Calculations on Mn4SnAs3 (Pmmn) with r²SCAN yield a crystallographic density Dx of 6.45 g/cm3, an atomization energy per atom of 3.44 eV/atom and a total DOS at the Fermi energy of 0.37 per eV per atom.
Calculations on V2(PO4)N (Fdd2) with r2SCAN+rVV10 yield a crystallographic density Dx of 3.92 g/cm3 and an atomization energy per atom of 5.89 eV/atom.
Calculations on Hf6Pd7Al16 (Fm-3m) with r²SCAN yield a crystallographic density Dx of 8.00 g/cm3, an energy relative to the most stable decomposition products of -30 meV atom⁻¹, an atomization energy per atom of 5.04 eV/atom and a total DOS at the Fermi energy of 0.22 per eV per atom.
Calculations on NaMn2F7 (C2/c) with PBE yield a crystallographic density Dx of 2.88 g/cm3, an energy relative to the most stable decomposition products of 24 meV atom⁻¹, an atomization energy per atom of 4.22 eV/atom and a total DOS at the Fermi energy of 0.02 per eV per atom.